Computed values

formula  space group  case  method  result
Mg5Pd4Pt  P4/mmm  +1.12% shear strain between [100] and [001]  N12-SX  computed bandgap energy 0.00 eV
ordered ZrTe0.5Se0.5  P-1, No. 2  -  N12  electronic density of states near the Fermi level (within about 0.4 eV) 0.539 states/eV per atom